Calculated properties

Task: estimate the PBEsol result for a neutral boron-site vacancy (VB) in AlAs4BGa2 (R3m) (vs. pure elements, 72 atoms/cell) (remark: doubtful).
Answer: formation energy 0.0 eV

Q: What does r2SCAN give for CsPSSe2 (Immm)?
A: The lattice constant a is 7.439 Å, the lattice constant b is 9.351 Å and the lattice constant c is 9.796 Å.

Q: What does HSE06 give for a neutral C vacancy (next to 1 Al, 3 Nb and 2 Ti) in TiAlNb2C4 (P-1) (32-atom cell)?
A: The density of states within about 0.4 eV of the Fermi level is 0.202 states/eV per atom.

Q: What does PBEsol give for CrTi2MoN4 (P3m1)?
A: The bulk modulus is 326 GPa.